| Crystal | Symmetry | Theory | Result |
|---|---|---|---|
| Hf2Zr2Se4Te3S | Cm | r2SCAN+D3(BJ) | mean distance from Te to its 3 nearest neighbours 2.897 Å; mean distance from S to its 3 nearest neighbours 2.551 Å |
| Ni4TeSSe6 | Cm | r2SCAN+D3(BJ) | mean distance from Te to its 3 nearest neighbours 2.521 Å; mean distance from S to its 3 nearest neighbours 2.279 Å |
| Bi2Sb2S2TeSe3 | Cm | rev-vdW-DF2 | mean distance from Te to its 3 nearest neighbours 3.139 Å; mean distance from Se to its 3 nearest neighbours 2.914 Å |
| Bi5SbTe4S5 | Cm | r2SCAN+D3(BJ) | mean distance from Te to its 3 nearest neighbours 3.044 Å; mean distance from S to its 3 nearest neighbours 2.819 Å |
| Hf2PtS2Te4 | Cm | r2SCAN+D3(BJ) | mean distance from Te to its 3 nearest neighbours 2.823 Å |
| Mo4S2Te5Se | Pm | r2SCAN+rVV10 | mean distance from Te to its 3 nearest neighbours 2.719 Å; mean distance from Se to its 3 nearest neighbours 2.534 Å |
| Pt2PdTeSe5 | Cm | r2SCAN+D3(BJ) | mean distance from Te to its 3 nearest neighbours 2.649 Å; mean distance from Se to its 3 nearest neighbours 2.532 Å |
| 1T''-VTe2 | C2/m | r2SCAN+D3(BJ) | mean distance from Te to its 3 nearest neighbours 2.683 Å |
| Hf2PtSe4TeS | Cm | HSE06+D3 | mean distance from Te to its 3 nearest neighbours 2.823 Å; mean distance from S to its 3 nearest neighbours 2.547 Å |
| Pb3Hg3SeTe2S3 | Cm | r2SCAN | mean distance from Te to its 3 nearest neighbours 2.936 Å; mean distance from S to its 3 nearest neighbours 2.664 Å |
| WMo2STe5 | Cm | r2SCAN+rVV10 | mean distance from Te to its 3 nearest neighbours 2.721 Å |
| In2Al5GaTe3SeS4 | Cm | HSE06+D3 | mean distance from Te to its 3 nearest neighbours 2.655 Å; mean distance from Se to its 3 nearest neighbours 2.591 Å |
| Cu4Zr2Te5S | Cm | r2SCAN | mean distance from Te to its 3 nearest neighbours 2.643 Å; mean distance from S to its 3 nearest neighbours 2.414 Å |
| W2SnTe2S2Se2 | P1 | rev-vdW-DF2 | mean distance from Te to its 3 nearest neighbours 2.877 Å |
| Nb3Te2Se4 | P1 | r2SCAN+D3(BJ) | mean distance from Te to its 3 nearest neighbours 2.798 Å |
| Pd4TeSe3I8 | Cm | r2SCAN+D3(BJ) | mean distance from Te to its 3 nearest neighbours 2.758 Å; mean distance from Se to its 3 nearest neighbours 2.522 Å |
| Au4In4TeSe7 | Pm | HSE06 | mean distance from Te to its 3 nearest neighbours 2.738 Å; mean distance from Se to its 3 nearest neighbours 2.578 Å |
| Ni2CuTeS5 | Cm | r2SCAN+D3(BJ) | mean distance from Te to its 3 nearest neighbours 2.560 Å; mean distance from S to its 3 nearest neighbours 2.305 Å |
| Ni2CuTe4S2 | Cm | r2SCAN+D3(BJ) | mean distance from Te to its 3 nearest neighbours 2.592 Å; mean distance from S to its 3 nearest neighbours 2.344 Å |
| Hf5Te8 | C2/m | r2SCAN | mean distance from Te to its 3 nearest neighbours 2.886 Å |
| Hf2TeSe7 | Pm | r2SCAN | mean distance from Te to its 3 nearest neighbours 2.860 Å; mean distance from Se to its 3 nearest neighbours 2.686 Å |
| Fr2Ag4Cu2TeS3 | Cm | r2SCAN | mean distance from Te to its 3 nearest neighbours 2.584 Å; mean distance from S to its 3 nearest neighbours 2.319 Å |
| Bi4S2TeSeCl4 | Cm | HSE06+D3 | mean distance from Te to its 3 nearest neighbours 2.989 Å; mean distance from Se to its 3 nearest neighbours 2.815 Å |
| Sc2In4Te3S5 | Pm | r2SCAN+D3(BJ) | mean distance from Te to its 3 nearest neighbours 2.866 Å; mean distance from S to its 3 nearest neighbours 2.559 Å |
| Zr4TeS7 | Cm | r2SCAN+D3(BJ) | mean distance from Te to its 3 nearest neighbours 2.902 Å; mean distance from S to its 3 nearest neighbours 2.564 Å |
| InGa2TeSSe | Cm | r2SCAN+D3(BJ) | mean distance from Te to its 3 nearest neighbours 2.681 Å; mean distance from S to its 3 nearest neighbours 2.453 Å |
| AlGa3Te2SSe | Cm | rev-vdW-DF2 | mean distance from Te to its 3 nearest neighbours 2.655 Å; mean distance from S to its 3 nearest neighbours 2.410 Å |
| W2S3Te | P2/m | r2SCAN+D3(BJ) | mean distance from Te to its 3 nearest neighbours 2.714 Å |